With r2SCAN on r2SCAN+rVV10 geometries, we obtain for a C atom (bonded to O and Ni, and to Ni of the surface; one of 2 alike) of intact adsorbed Ni(CO)4 on bare NiAl(110) (coverage 1.08 per nm²) (remark: partly dissociated, with a bond stretched by over 18%; at best metastable, as a reacted form is lower) an atoms-in-molecules (AIM) charge on C in the ground state of 0.80 e, a Bader atomic charge q(C) in the core-hole final state, hole charge counted of 0.08 e and a core-hole-induced increase in the adsorbate's Bader electron count (overestimates CT) of 1.09. With DD-RSH-CAM, we obtain for a Fe-for-Ti substitution (Fe_Ti) in tausonite (STO) (remark: this charge state isn't settled) a Fe–O nearest-neighbour bond length for charge +2 of 1.94 Å, an off-centre displacement of the Fe atom at charge +2 of 0.17 Å, a Fe–O nearest-neighbour bond length for charge +1 of 1.93 Å, an off-centre displacement of the Fe atom at charge +1 of 0.14 Å, a Fe–O nearest-neighbour bond length for charge -1 of 2.01 Å and an off-centre displacement of the Fe atom at charge -1 of 0.00 Å. Calculations on the gas-phase dissociation Rh(dmae)2 → Rh(dmae) + dmae (dmae: 2-dimethylaminoethoxo) with PBE0-D3(BJ)//ωB97X-D3(BJ) (remark: not checked against measurements; a ground state's spin is unsure) yield an energy required to break the bond at T = 0 K of 4.67 eV. Calculations on H2O on an otherwise clean Nb(110) surface (molecularly adsorbed at 0.81 per nm²) with rev-vdW-DF2 (remark: the same calculation in r2SCAN+rVV10 missed its lab check; at best metastable, as a reacted form is lower in r2SCAN+rVV10) yield an adsorption energy, defined as E(adsorbate/surface) − E(surface) − E(free adsorbate) of -0.69 eV. With rev-vdW-DF2//r2SCAN+rVV10, we obtain for Cu(acac)2 adsorbed on α-cristobalite SiO2(101) with 4.9 single silanols per nm² (molecularly adsorbed at 0.61 per nm²) (remark: the same calculation in r2SCAN+rVV10 missed its lab check) an adsorption energy, defined as E(adsorbate/surface) − E(surface) − E(free adsorbate) of -1.45 eV. Calculations on Zn on Cd's site at the intrinsic stacking fault on (111) in cadmium telluride (CdTe) (F-43m) (defect charge of 0) with PBEsol on r2SCAN geometries (remark: not checked against measurements) yield a segregation energy at the site closest to the fault plane (negative = bound) of 0.011 eV and an E_seg at the most stable site near the fault, negative for binding of 0.002 eV. Calculations on a surface Al atom (bonded to 5 O and F; 3.2 Å below the surface's top heavy atom; one of 10 alike) of fluorinated α-Al2O3(1-102), with 8.2 terminal F and 8.2 bridging F per nm² with r2SCAN ΔSCF on r2SCAN+rVV10 geometries (remark: its lab check passed, but had no case like this; the surface is metastable, as it has a lower form; its calibration, in a metal, may not carry over) yield an Al 2p3/2 XPS binding energy on the vacuum scale with single-line experimental calibration of 84.65 eV. Calculations on interstitially incorporated Co in amorphous SiO2 (averaged over the lowest-energy site in each cell) with PBEsol on r2SCAN geometries (remark: not checked against measurements; a learned potential made the glass; charge or spin leaves the guest in some cells; inside a band) yield an E(+3/+2) - E_VBM of -1.12 eV. With r2SCAN+rVV10, we obtain for a freestanding (111)-oriented ZrO2 thin film 5 cation layers thick, cut from the ferroelectric orthorhombic Pca2_1 phase (polar c axis, Cl⁻ adsorption on the positive face and H⁺ adsorption on the negative face, 1 of each per 46 Å² surface cell) (remark: not checked against measurements) a surface stress along the 7.17 Å cell edge (tensile positive) of 4.54 N/m, an in-plane surface stress normal to the 7.17 Å lattice vector (positive = tensile) of 2.50 N/m and an absolute in-plane shear surface stress parallel to the 7.17 Å cell edge of 0.05 N/m. With PBEsol (partly with r2SCAN force constants) + T-matrix and Boltzmann transport, we obtain for an As-for-Al substitution (As_Al) in zinc-blende aluminium phosphide (with 1 × 10²⁰ cm⁻³ of charge-neutral defects) (remark: the same calculation in r2SCAN missed its lab check; from a small supercell, whose images affect the defect strongly) a loss of lattice thermal conductivity (LTC) at 300 K of 59 % and an increase in thermal resistivity at 300 K of 18 m K/kW. Calculations on the gas-phase ion-pair formation e⁻ + W(NH2) → W⁺ + NH2⁻ + e⁻ with r2SCAN-D4//ωB97X-D3(BJ) (remark: not checked against measurements; a ground state's spin is unsure) yield a minimum energy thermochemically required for the reaction at 0 K of 10.70 eV. Calculations on the reaction cyclo[CH2CH2CH2CH2CH2CH]* → cyclo[CH2CH2CH2CH2CHCH]* + H* on Si-terminated TiSi(210) (axes b < c < a) with rev-vdW-DF2 (remark: this method missed its lab check) yield an activation barrier relative to the adsorbed reactant of 0.80 eV. Calculations on chlorine substituting for oxygen in amorphous indium gallium zinc oxide (In:Ga:Zn = 1:2:1) (fourfold oxygen site, bonds of 1.84 and 1.93 Å to Ga, 2.10 Å to In and 2.30 Å to Zn before defect formation) with DFT-r2SCAN (remark: a learned potential made the glass; not checked against measurements; one site in one model; in a larger cell the conduction band may take its electrons; the ion has left its site, so it's more like an interstitial near a neutral vacancy; includes a lasting rearrangement of the glass) yield an E_CBM - E(+1/-1) of -0.67 eV. With DFT-r2SCAN, we obtain for the 12 O atoms (those within 4 Å of the defect) at an O vacancy (charge +2; the missing O was bonded to 1 In, 2 Ga and 1 Zn; nearest metals Zn at 2.3 Å, In at 2.6 Å, Ga at 2.8 Å, Ga at 2.9 Å and Ga at 3.1 Å) in amorphous phase of In-Ga-Zn-O with 1:3:6 cation stoichiometry (remark: not checked against measurements; a learned potential made the glass; without the cell's charged background, about 0.2 eV higher per unit of positive charge) an average initial-state O 1s core-level binding energy shift relative to the same atoms in the defect-free structure of 0.00 eV. Calculations on one HF molecule in porous organosilica glass (SiCOH) with Me/Si = 2/3 (simulation cell: Si27C18O45H54) with transition-state theory on PBE0-D3(BJ) on r2SCAN+rVV10 geometries (remark: not checked against measurements; the glass is a bond-switching model; uncertain by an order of magnitude or more; a real film may be far more permeable; in some cells the top is approximate, as no saddle converged, or a lower path may be missing, or one of the path's saddles is unconfirmed, so the barrier may be too low) yield a decadic logarithm of the gas permeability coefficient in mol/(m s Pa), low-concentration limit, 200 °C, median of 5 model cells of -11.9 and a decadic logarithm of the gas permeability coefficient in mol/(m s Pa), low-concentration limit, 400 °C, median of 5 model cells of -12.3. Calculations on SiGe cluster model Si(GeH3)F2-H undergoing Si-H oxidation by H2O2 in water (3 additional explicit water molecules, 1 M etchant, stepwise oxidation) with ωB97M-V/SMD//B3LYP-D4 (remark: this method missed its lab check; probably too high, as this functional overestimates saddles with a long O-O bond) yield a ΔG‡(25 °C, largest rise from reactants or any earlier minimum) of 95.7 kJ/mol, a log10 of the Eyring rate constant per bond (s⁻¹) at 25 °C and 1 M etchant of -4.0 and a log10 of the bimolecular Eyring rate constant per bond (L mol⁻¹ s⁻¹, 25 °C, dilute limit) of -4.0. Calculations on the formation of [Ru(C2H8N2)2(H2O)2]³⁺ from [Ru(C2H8N2)(H2O)4]³⁺ and C2H8N2 in aqueous solution with release of 2 H2O (ligand, in any protonation state: ethylenediamine) with r2SCAN-D4/SMD//B3LYP-D4 with 12 explicit outer waters (remark: the same calculation in ωB97M-V/SMD missed its lab check; the method's mean absolute error on like measurements is 1.9 log units; a structure keeps a stray imaginary mode) yield a log K for binding at 25 °C of 14.9. With HSE06 on r2SCAN geometries, we obtain for an In atom (bonded to 5 O; to 6 O without the defect; 2.43 Å from the defect) at an O vacancy (charge +2; the missing O was bonded to 3 In and 1 Ga; nearest metals In at 2.0 Å, Ga at 2.2 Å, In at 2.4 Å, In at 2.8 Å and Zn at 3.5 Å) in amorphous InGaZnO4 with a low mass density of 4.75 g cm⁻³ (remark: such values missed their lab check, which had only other elements; a learned potential made the glass; the sign means little, as η is near 1) a nuclear quadrupole interaction constant C_Q(¹¹⁵In) of 112 MHz. With a collision-limit estimate on CCSD(T)//PBE0-D3(BJ), we obtain for the gas-phase reaction Y(SMe)3 → Y(SMe)2 + SMe (remark: not checked against measurements) a maximum possible log10 k∞ at 200 °C, k∞ in s⁻¹ of -22.0, a maximum possible log10 k∞ at 300 °C, k∞ in s⁻¹ of -14.8 and a maximum possible log10 k∞ at 400 °C, k∞ in s⁻¹ of -9.7. Calculations on dissociative ionization of gaseous GeO2 into GeO + O⁺ + 2 e⁻ by electron impact with r2SCAN-D4//ωB97X-D3(BJ) (remark: not checked against measurements) yield a minimum energy thermochemically required for the reaction at 0 K of 16.84 eV. With DFT-r2SCAN, we obtain for vacancy-mediated migration of Cu in TiTaN2 (I4_1/amd) (ordered compound, not a random alloy, X_N–V_N pair (X = migrating atom)) (remark: this method missed its lab check) an Ea for diffusion at constant cv of 2.34 eV. With DFT-r2SCAN, we obtain for an In atom (bonded to 4 O and 1 H; to 5 O without the defect; 1.90 Å from the defect) at an O vacancy holding one H (charge +1; as H on metal; the missing O was bonded to 2 In and 2 Zn; nearest metals Zn at 1.9 Å, In at 2.1 Å, In at 2.5 Å, Zn at 3.0 Å and Ga at 3.4 Å) in amorphous phase of In-Ga-Zn-O with 1:1:2 cation stoichiometry (remark: not checked against measurements; a learned potential made the glass; without the cell's charged background, about 0.2 eV higher per unit of positive charge; with the core hole its sign may differ) an initial-state In 1s core-level shift (CLS) from the mean In binding energy in the defect-free film of 0.79 eV and an initial-state In 1s core-level binding energy shift relative to the same atom in the defect-free structure of 0.46 eV. With DFT-PBEsol, we obtain for B1-phase GaN with Yb occupying 4.17% of cation sites (fully relaxed Ga46Yb2N48 supercell, one special quasi-random structure) (remark: the same calculation in HSE06 missed its lab check; 4f levels left out) a computed E_gap (counting any defect levels) of 0.45 eV. Calculations on the anatase polymorph of TiO2 with 2 Ga and 1 Mo incorporated substitutionally at Ti sites for every 8 formula units (clamped single-domain crystal at 0 K, lowest-energy atomic arrangement found, optimized at zero stress, space group Cm, referred to ideal anatase axes a ≤ b) with DFT (LDA) (remark: the same calculation in r2SCAN+rVV10 missed its lab check) yield an effective k value along b over ±1 MV/cm of 36.8, a field-induced polarization at 1 MV/cm along the b axis, for the stiffer field polarity of 3.15 μC/cm2, a b-axis energy storage density (ESD) at 1 MV/cm in the stiffer sense of 1.57 J/cm³, a ΔPb from 0 to 1 MV/cm (E ∥ b, softer sense) of 3.19 μC/cm2 and a stored energy density U under an electric field of 1 MV/cm in the more polarizable sense along b of 1.59 J/cm³.